Simulation summary

copper (Cu) (Fm-3m, No. 225), substitutional S impurity by LAK + defect scattering theory => residual resistivity in the dilute limit 9.30 μΩ cm per at.%
one Br atom on free-standing graphene with a six-atom hole (one ring) whose 6 rim atoms are replaced by O, where it lands by rev-vdW-DF2 on r2SCAN+rVV10 geometries => net spin moment 1 μB
diamond cubic silicon (Fd-3m, No. 227), Os interstitial defect, charge -1, spin 1/2, about D2d symmetry, nucleus: Si with 4 Si at 2.35 to 2.36 Å, 4.48 Å from the atom with the most spin, mean of 4 alike by HSE06 (remark: the isotropic part lacks core polarization) => principal ²⁹Si hyperfine value (smallest in size) 3.16 MHz, principal ²⁹Si hyperfine value (middle in size) 3.71 MHz, principal ²⁹Si hyperfine value (largest in size) 3.86 MHz
Au3Zn (Cmce, No. 64), r2SCAN-relaxed structure, c < b < a by r2SCAN => ballistic conductance per area (across the (111) plane) 0.420 ×10¹⁵ S/m²
gaseous Ru(allyl)(CO), name: (allyl)(carbonyl)ruthenium by B2GP-PLYP-D3(BJ)//ωB97X-D3(BJ) (remark: not checked against measurements; an electronic state is unsure) => vertical electron affinity 0.73 eV
Heusler Pd2ZrAl (Fm-3m, No. 225) by r2SCAN (remark: not checked against measurements; the lattice has imaginary phonons at 295 K in one or more functionals) => share of the projected density of states at the Fermi level (Pd d orbitals) 33 %
gas-phase electron-impact dissociative ionization AsH2Cl + e⁻ → Cl⁺ + AsH2 + 2e⁻ by ωB97M-V//ωB97X-D3(BJ) (remark: not checked against measurements) => thermochemical threshold energy at 0 K 16.12 eV
H interstitial in amorphous In-Ga-Zn-O (In:Ga:Zn = 2:1:1), charge -1, H coordinated by Zn at 1.54 Å and Ga at 2.05 Å, nearest-neighbour O of H at 2.33 Å by r2SCAN (remark: a learned potential made the glass; this method's wavenumbers just missed their lab check) => highest harmonic wavenumber of H 1874 cm-1, Bader charge of H -0.42 e
tetragonal (P42/nmc) ZrO2 with Al on 6.25% of the cation sites, Ge on 3.12% of the cation sites and compensating vacancies on 1.56% of the O sites, stress-free, one quasi-random Zr29Al2GeO63 cell by LDA (remark: the same calculation in r2SCAN+rVV10 missed its lab check) => mean static permittivity (at fixed strain) 34.6, lowest principal static permittivity (at fixed strain) 24.7, middle principal static permittivity (at fixed strain) 36.1, highest principal static permittivity (at fixed strain) 42.9
the gas-phase dissociative electron attachment e⁻ + Ga(C5Me5)Me2 → Ga(C5Me5)Me + CH3⁻ by PBE0-D3(BJ)//ωB97X-D3(BJ) (remark: not checked against measurements) => thermochemical threshold energy at 0 K 3.02 eV
Sc6Pb5 (Ibam), r2SCAN structure, axes c < a < b by HSE06 + Boltzmann transport with a constant mean free path (remark: the same calculation in r2SCAN missed its lab check) => apparent carrier density from the size of the mean Hall coefficient at 295 K 0.881 ×10²² cm⁻³, Hall mobility at 295 K per nm of mean free path 1.61 cm²/(V s)
aqueous equilibrium [HfCl2(H2O)5]²⁺ + Cl⁻ ⇌ [HfCl3(H2O)5]⁺ by ωB97M-V/C-PCM//B3LYP-D4 with no outer waters (remark: the same calculation in ωB97M-V/SMD missed its lab check) => log10 of the binding constant at 25 °C 11.2
a-SiO2 (4.1 OH/nm²), reaction O-H* + Hf(MeCp)2Me(OMe) → O-Hf(MeCp)2Me* + MeOH (Hf(MeCp)2Me(OMe) = methoxo(methyl)bis(methylcyclopentadienyl)hafnium) at a full inhibitor layer of trimethoxy(propyl)silane (bound by Si(nPr)(OMe)3 + H* → SiC5H13O2* + CH4O; 2.8 per nm²), less one molecule per cell,, at a gas pressure of 10 Pa, in a 1.45 nm² simulation cell by transition-state theory on ωB97M-V//r2SCAN+rVV10 (remark: not checked against measurements; a spectator ligand has slipped on or left its metal; one patch of a glass that a learned potential made; the slab has a lower form; with estimated vibrations) => log10 of the net rate per site in s⁻¹, ignoring competing reactions (150 °C) -2.4, log10 of the net rate per site in s⁻¹, ignoring competing reactions (250 °C) -2.9, log10 of the net rate per site in s⁻¹, ignoring competing reactions (350 °C) -3.2
amorphous Al2O3 with 7.2 OH per nm², reaction O-H* + AlMe2(OiPr) → O-AlMe(OiPr)* + CH4 (AlMe2(OiPr) = isopropoxodimethylaluminium) at a full inhibitor layer of (dimethylamino)trimethylsilane (bound by SiMe3(NMe2) + H* → SiC3H9* + C2H7N; 2.7 per nm²), 1.11 nm² cell, gas at 10 Pa by transition-state theory on r2SCAN+rVV10 (remark: not checked against measurements; one patch of a glass that a learned potential made; the slab has a lower form; with estimated vibrations) => log10 of the prefactor of the reaction from the adsorbed state in s⁻¹ (250 °C) 13.1, log10 of the rate constant of the reaction from the adsorbed state in s⁻¹ (250 °C) 1.5
the aqueous cleavage of the Ta-O bond of TaO(OH)2-OTaO(OH)2 (a cluster model of Ta2O5) by acid hydrolysis with H3O⁺, 4 further explicit waters, etchant at 1 mol/L, hydrolysis by ωB97M-V/C-PCM//B3LYP-D4 (remark: this method missed its lab check; the metal has fewer neighbors than in many solids, so may react far more easily than its film; the metal may hold too few waters; ωB97M-V's barriers on metals are below measured ones; forms with a further bridge, which can be much lower, were left out) => Gibbs energy barrier at 25 °C (largest rise from the reactants or any minimum reached first) 95.5 kJ/mol, log10 of the Eyring rate per bond in s⁻¹ (25 °C, 1 mol/L of etchant) -3.9
Sigma 17 (223)[1-10] symmetrical tilt GB in MgO with the NaCl structure by r2SCAN (remark: not checked against measurements) => work of separation 2.87 J/m²